Simulation summary

At the r²SCAN+rVV10 level, the reaction O-[C3H9Si]* + Ru(EtCp)2 → O-Ru(EtCp)* + [C3H9Si]EtCp (Ru(EtCp)2 = bis(ethylcyclopentadienyl)ruthenium) at a full inhibitor layer of (dimethylamino)trimethylsilane (bound by SiMe3(NMe2) + H* → SiC3H9* + C2H7N; 3.1 per nm²) on hydroxylated monoclinic HfO2(-111) surface with 2.3 terminal and 2.3 bridging OH groups per nm² (cell footprint 1.31 nm²) (remark: not checked against measurements; from a constrained structure, not a true saddle) shows a TS energy relative to separated reactants of 5.35 eV. At the transition-state theory on optB88-vdW//r²SCAN+rVV10 level, the reaction [C6H5N]H* + Ru(EtCp)(NC4H4) → [C6H5N]Ru(NC4H4)* + EtCpH (Ru(EtCp)(NC4H4) = (ethylcyclopentadienyl)(pyrrolyl)ruthenium) at a full inhibitor layer of aniline (bound by aniline → C6H6N* + ½ H2; 4.5 per nm²), less one molecule per cell, on bare (100) face of TiN (in-plane cell area 1.78 nm², pressure of the gas 10 Pa) (remark: not checked against measurements; from a constrained structure, not a true saddle; with estimated vibrations) shows a log10 of the first-order rate constant for reaction of the adsorbed species, in s⁻¹, at 250 °C of -15.4. At the HSE06-D3(BJ)//r²SCAN+rVV10 level, the reaction MoCl5 → MoCl4* + Cl* at a full inhibitor layer of aniline (bound by aniline + OH* → C6H6N* + H2O; 3.3 per nm²) on hydroxylated (0001) surface of hexagonal La2O3 with 10.0 OH groups per nm² (cell footprint 1.20 nm²) (remark: not checked against measurements; a surface atom is drawn up, over an unknown barrier; other bonds change too; the inhibitors move aside, over an unknown barrier; the slab has a lower form; the surface has many forms, and lower ones may exist) shows a reaction energy with the products still adsorbed, referenced to the separated reactants of -1.10 eV. At the ωB97M-V//r²SCAN+rVV10 level, the reaction N-H* + HfCp(NMe2)3 → N-Hf(C5H5)(NMe2)2* + HNMe2 (HfCp(NMe2)3 = (cyclopentadienyl)tris(dimethylamido)hafnium) on (0001)-oriented β-Si3N4 surface exposing 6.0 Si-H sites/nm² and 6.0 NH sites/nm² (cell footprint 1.50 nm²) (remark: not checked against measurements; the gaseous product is hardly bound there) shows a reaction energy with the products still adsorbed, referenced to the separated reactants of 0.30 eV. At the transition-state theory on r²SCAN+rVV10 level, bis(ethylcyclopentadienyl)ruthenium adsorbed on a full inhibitor layer of benzenethiol (bound by PhSH → C6H5S* + ½ H2; 1.9 per nm²) on Ru(0001) (clean surface) (cell footprint 1.57 nm²) (remark: not checked against measurements; with estimated vibrations) shows an Arrhenius activation energy for molecular desorption (250 °C) of 0.69 eV, a log₁₀ of the Arrhenius prefactor for desorption of the intact molecule, in s⁻¹, at 250 °C of 18.2, a lg(k_des/s⁻¹), molecular desorption, T = 150 °C of 10.0, a lg(k_des/s⁻¹), molecular desorption, T = 250 °C of 11.6 and a lg(k_des/s⁻¹), molecular desorption, T = 350 °C of 12.6. According to optB88-vdW//r²SCAN+rVV10, the reaction Ru(chd)(CO)3 → C9H7O3Ru* + H* (by C-H scission; Ru(chd)(CO)3 = tricarbonyl(1,3-cyclohexadiene)ruthenium) on bare Co(0001) (0.84 nm² cell) (remark: r2SCAN+rVV10 missed its lab check on barriers; a higher saddle may lie on the way; a lower path may exist) has a surface reaction barrier starting from the adsorbed state of 0.57 eV and a TS energy relative to separated reactants of -1.85 eV. According to rev-vdW-DF2//r²SCAN+rVV10, the reaction RuCp2 → Ru(C5H5)* + C5H5* (RuCp2 = bis(cyclopentadienyl)ruthenium) on fluorine-functionalized amorphous Al2O3 at a coverage of 7.2 F/nm² (cell footprint 1.11 nm²) (remark: r2SCAN+rVV10 missed its lab check on barriers; a lower path may exist; a structure isn't fully relaxed; one patch of a glass that a learned potential made; the slab has a lower form) has a surface reaction barrier starting from the adsorbed state of 3.30 eV and a TS energy relative to separated reactants of 2.40 eV. According to transition-state theory on optB88-vdW//r²SCAN+rVV10, the reaction [C8H17O3P]H* + MoCl5 → [C8H17O3P]MoCl4* + HCl at a full inhibitor layer of octylphosphonic acid (bound by OctPO3H2 → PC8H18O3* + ½ H2; 5.9 per nm²), less one molecule per cell, on Mo(110) (clean surface) (in-plane cell area 1.54 nm², pressure of the gas 10 Pa) (remark: not checked against measurements; a higher saddle may lie on the way; each molecule is taken to wait as the bound ion; from a constrained structure, not a true saddle; the adsorbed precursor is ionized, so this holds only at about one per cell; the reference layer relaxed to a lower form; with estimated vibrations) has a lg(r_net / s⁻¹) per site, competing pathways excluded, T = 250 °C of -4.8, a lg(r_net / s⁻¹) per site, competing pathways excluded, T = 400 °C of -2.4 and a lg(r_net / s⁻¹) per site, competing pathways excluded, T = 550 °C of -2.1.